Calculated properties

| Formula | Space group | Case | Theory | Remark | Result |
|---|---|---|---|---|---|
| Al-As bond breaking by HCl(aq) in AlAs modeled as an Al(OH)$_2$(H$_2$O)-AsH$_2$ cluster | - | 3 further explicit waters, etchant at 1 mol/L, its parts already together, an alternative to the lowest path found, a path on which the metal first binds the new group | r²SCAN-D4/SMD//B3LYP-D4 | this method missed its lab check; the metal has fewer neighbors than in many solids, so may react far more easily than its film; the metal may hold too few waters; ωB97M-V's barriers on metals are below measured ones | activation free energy at 25 °C (largest rise from the reactants or any earlier minimum) 39.0 kJ/mol |
| loss of one H atom from adsorbed HCOOH to the Ir(111) surface, leaving HCOO* and H*, at a chlorine precoverage of 7.8 atoms per nm² | - | 1.03 nm² cell | rev-vdW-DF2 | the search may have missed a lower arrangement of the layer | breaking O-H bond distance at the TS 1.67 angstrom; ν‡ (magnitude of the imaginary frequency, fixed slab) 194 cm^-1; net adsorbate charge at the transition state from Bader analysis -0.37 e; E$_{ZPE}$(TS) − E$_{ZPE}$(IS) -0.17 eV |
| aqueous [Ba(NO3)(H2O)8]⁺ | - | capped square antiprismatic, singlet, ligand bound by 1 O; ligand, in any protonation state: nitrate | B3LYP-D4/C-PCM with 12 explicit outer waters | - | ⟨r(Ba–O_lig)⟩ 2.906 angstrom; average Ba–OH₂ bond length 2.892 angstrom; number of H-bonds donated to outer-shell waters 14; H-bond count with outer waters (solute as acceptor) 9 |
| Ru | P63/mmc | Mo-N pair (Mo on Ru's site and interstitial N), 96-site supercell, 4.28 Å apart, sharing 1 host neighbour, N beside 6 Ru | DFT (r2SCAN) | - | V$_{rel}$(pair) − ΣV_rel(isolated defects) -0.1 Å³; maximum host-atom displacement 0.13 angstrom; QTAIM atomic charge q(Mo) 0.83 e; closest Mo-Ru contact 2.61 angstrom; Mo off-site displacement 0.01 angstrom; QTAIM atomic charge q(N) -1.09 e |
| cleavage of CH2CCN* into CH2CC* and N* on the Al/Cu-terminated (101) surface of θ-phase CuAl2 | - | - | rev-vdW-DF2 | this method missed its lab check | activation energy from the adsorbed reactant 0.79 eV |
| Pt(111)/wz-AlN(0001)/Pt(111) heterostructure under short-circuit conditions | - | 8 cation planes thick, fcc Pt strained to fit the film, abrupt single-domain model, with 1 N added for each outermost cation at its top interface | r²SCAN+rVV10 | not checked against measurements; an electrode reconstructed; such voltages were far off in lab checks, mostly with the wrong sign | top-minus-bottom electron barrier asymmetry at D = 0, expressed as a voltage -0.32 V |
| dissociative electron capture by gaseous HfCl$_3$(OAc) to give HfCl$_2$(OAc)⁻ and atomic chlorine | - | - | CCSD(T)//ωB97X-D3(BJ) | not checked against measurements | 0 K thermochemical limit for the reaction 3.96 eV |
| hydroxylated α-Al2O3(0001), with 15.3 bridging OH per nm² | - | Al atom (in C4H13AlN; bonded to 2 H and N, and to 2 O of the surface) of the adsorbed product of the step O-H* + AlH3(NEtMe2) → O-AlH2(NEtMe2)* + H2, coverage 0.73 per nm² | r²SCAN ΔSCF on r²SCAN+rVV10 geometries | not checked against measurements; the product may have lower forms | core-level Al 2p3/2 binding-energy shift (relative to Al bonded to 3 H and N in gaseous AlH3(NEtMe2)) -1.07 eV; initial-state part of the Al 2p3/2 shift (relative to Al bonded to 3 H and N in gaseous AlH3(NEtMe2)) -0.08 eV; final-state (screening) part of the Al 2p3/2 shift (relative to Al bonded to 3 H and N in gaseous AlH3(NEtMe2)) -0.99 eV |
| clean Si(001)-(2×1) surface | - | band of the bend of SiH bonded to three Si (2 modes per cell) at the reacting site after the step GeH4(g) → GeH3* + H* (at the two atoms of one dimer (bare Si and bare Si)), 2.4 nm² cell | r²SCAN+rVV10 | not checked against measurements; the product may have lower forms | surface-normal component of the infrared intensity per cell 0.4 km/mol |
| Si–Si bond rupture on H₂O attack in aqueous medium (silicon represented by the cluster Si(SiH$_3$)(OH)$_2$–SiH$_3$) | - | 4 further explicit waters, in pure water, direct path with no adduct | ωB97M-V/SMD//B3LYP-D4 | this method missed its lab check | free energy of the pre-reaction complex with respect to the isolated reactants at 25 °C 13.1 kJ/mol; first-step activation free energy measured from the separated reactants (Si–O formation with Si–Si scission and H transfer, 25 °C) 88.2 kJ/mol; free energy at 25 °C of the bond-cleaved intermediate with a new group on the centre, relative to the isolated reactants 70.6 kJ/mol; relative Gibbs energy of the post-reaction complex (25 °C, separated reactants as zero) -95.8 kJ/mol |
| (100)-oriented Si$_{0.5}$Ge$_{0.5}$ in the 2×1 dimer reconstruction with one chemisorbed Cl at every dimer atom | - | O atom (bonded to 2 Si of the surface; one of 2 alike) of reacted O2 (split into 2 × O (on Si)), coverage 0.82 per nm² | r²SCAN ΔSCF on r²SCAN+rVV10 geometries | one random arrangement of the alloy; other products may be lower | O 1s core-level binding energy (CLBE, from the surface's pre-adsorption vacuum level, aligned to one measured peak) 537.16 eV |
| zinc-blende cadmium telluride | - | vacancy–As defect pair (v$_\text{Cd}$–As$_\text{Te}$), in its lowest form at each charge | hybrid DFT (HSE06) | not checked against measurements | lowest of the three principal elastic dipole components, charge -2, Fermi level pinned to the VBM (positive = lattice dilation) -8.0 eV; intermediate principal value of the elastic dipole tensor (positive = expansive) for charge state -2, Fermi level at the VBM -7.1 eV; maximum principal elastic dipole, charge -2, E$_F$ − E$_{VBM}$ = 0 (positive for expansion) -7.1 eV |
| third intermediate in the aqueous cleavage of the Si-N bond of Si(OH)F2-NHSiH3 (a cluster model of silicon nitride) by F⁻ with NH4⁺ | - | 3 further explicit waters, etchant at 1 mol/L, its parts already together, associative path; at this point: adduct | ωB97M-V/SMD//B3LYP-D4 | - | Si–N(leaving group) Wiberg bond index 0.37; intrinsic atomic orbital (IAO) charge on the Si center 1.96 e; IAO charge on the leaving N -0.94 e |
| amorphous SiO$_2$ with 4.1 OH/nm² | - | band of the O-C stretch of CH3 bonded to O (3 modes per cell) at the reacting site after the step O-H* + Si(nPr)(OMe)3 → O-Si(nPr)(OMe)2* + MeOH, 1.5 nm² cell | rev-vdW-DF2 | one small patch, and a learned potential made the glass; the product may have lower forms | mean bond distance of the stretching bonds 1.444 angstrom |
| ferroelectric orthorhombic hafnium oxide | - | N at the O position (N$_\text{O}$), charge +3, at a 3-fold site of O, C1 symmetry, local vibrational mode: the 2nd highest of 2, an asymmetric O-N-Hf stretch | PBEsol at r²SCAN's lattice | its lab check passed, but had no case like this; may lie within the host's longitudinal optical band | harmonic wavenumber ν̃ 809 cm^-1 |
| slab model of the orthorhombic Pca21 Hf$_{0.5}$Zr$_{0.5}$O$_2$ (011) surface (free-standing, 4 cation layers) | - | polar axis c, Hf and Zr in alternate planes, with 3 H2O taken up on each face and 1 × (H⁺ taken off on the positive face and H⁺ added on the negative face) per 37 Å² cell | HSE06 on r²SCAN+rVV10 geometries | not checked against measurements; some molecules are loosely bound and turn easily; sensitive to the arrangement of H | vacuum level difference between the polar faces (positive minus negative) 0.33 eV |
| wurtzite beryllium oxide | - | H–B defect pair (H$_\text{i}$–B$_\text{Be}$), in its lowest form at each charge | DFT (r2SCAN) | not checked against measurements | algebraically smallest eigenvalue of P$_{ij}$, the elastic dipole tensor, in the 0 charge state (positive if the crystal expands) 2.7 eV; median of the three elastic dipole tensor eigenvalues for the defect with charge 0 (positive when the crystal tends to expand) 3.7 eV; largest principal value of the elastic dipole tensor in charge state 0 (positive for lattice expansion) 11.6 eV |
| Au on Ta's site in amorphous TaB2 | - | mean over sites | PBEsol on r²SCAN geometries | not checked against measurements; a learned potential made the glass; some hops end in hardly any well; some hops differ from the host atom's; only 2 sites gave a value; sites were chosen for an easy hop of the host's atom | vacancy-hop activation energy relative to Ta self-diffusion (migration barrier difference minus binding energy) -2.40 eV |
| magnesium aluminate spinel | - | Ni interstitial (Ni$_\text{i}$), in the growth that favours it most, with chemical potentials relative to the elements of 0 eV for Ni | r²SCAN with HSE06 band edges | a lower state may be missing; an unsure finite-size correction; not checked against measurements | formation energy (charge +4, Fermi level at VBM) -3.77 eV; formation energy (charge +3, Fermi level at VBM) -3.26 eV |
| interstitial hydrogen in amorphous indium gallium zinc oxide (In:Ga:Zn = 2:1:1) | - | 171-atom sample no. 3 | r²SCAN + transition-state theory | a learned potential made the glass; the activation energy is too high, to judge by measurements | log10 D (cm²/s) at 100 °C, q = +1 -17.3; log10 D (cm²/s) at 200 °C, q = +1 -13.9; log10 D (cm²/s) at 300 °C, q = +1 -11.7; log10 D (cm²/s) at 400 °C, q = +1 -10.1 |
| wurtzite aluminum nitride | - | P at the Al position (P$_\text{Al}$), neutral | HSE06 (partly with r²SCAN force constants) + T-matrix | not checked against measurements | lowest-lying phonon scattering resonance frequency, phase-shift derived, sharp or broad 4.4 THz |
| hydroxylated bixbyite Y2O3(111), with 3.1 bridging OH per nm² | - | surface Y atom (bonded to 5 O, and to O of the adsorbate; 1.5 Å below the adsorbate-free surface's top heavy atom) beside reacted EtOH (split into C2H5O (on Y) and H (on O)), coverage 0.52 per nm² | r²SCAN ΔSCF on r²SCAN+rVV10 geometries | its lab check passed, but had no case like this; its calibration, in a metal, may not carry over; other products may be lower; less sure for a transition metal in a compound | Y 3d5/2 core-level binding energy (CLBE, from the surface's pre-adsorption vacuum level, aligned to one measured peak) 160.09 eV |
| single Ag adatom on uncoated InP(110) | - | - | r²SCAN+rVV10 | - | d(ad–P), shortest, most stable site 2.68 angstrom; adatom height at the lowest-energy site, relative to the outermost atom of the clean surface 0.60 angstrom; net Bader charge at the lowest-energy adsorption site 0.13 e; adatom local spin magnetic moment, magnitude, by Hirshfeld analysis at the energetically most favourable site 0.27 μ_B |
| tungsten | Im-3m, No. 229 | ordered substitutional alloy with Y occupying 1/16 of the W sites, neutral W15Y cell of symmetry Pm-3m, in tension along [100], other stresses relaxed | DFT-PBEsol | - | true stress σ at a tensile strain of 15% 26.5 GPa; true stress σ at a tensile strain of 17.5% 25.7 GPa |